Calculated properties

Within r2SCAN+rVV10//rev-vdW-DF2, adsorbed N2 on Me-amd-precovered (2.5 nm⁻²) Rh(111) (1.57 nm² cell, Me-amd: N,N'-dimethylacetamidinate) (remark: the same calculation in rev-vdW-DF2 missed its lab check on clean surfaces; the slab's lower magnetic state isn't used) is found to have a binding energy to the surface (negative if bound) of -0.81 eV.
the NH2/monoclinic WO3(001) adsorption system, bare surface (not dissociated, surface concentration 0.92E14 cm-2) was studied in HSE06-D3//r2SCAN+rVV10 (remark: not checked against measurements), where its ΔE_ads (negative means binding) equals -1.12 eV.
Si2Cl6 on Co/Si-terminated CoSi(100) with 13.7 preadsorbed Si atoms per nm² (lateral cell area: 1.17 nm²) was studied in rev-vdW-DF2 (remark: this method missed its lab check on clean surfaces), where its binding energy to the surface (negative if bound) equals -0.61 eV.
Within RPBE//rev-vdW-DF2, AlH(CH3)2/NiAl(100) (Al-terminated) (remark: the same calculation in rev-vdW-DF2 missed its lab check; some starts fell apart, so it may be short-lived) is found to have a binding energy to the surface (negative if bound) of -1.47 eV and an E_form (ref. Al(s), CH4(g), H2(g)) of 0.34 eV.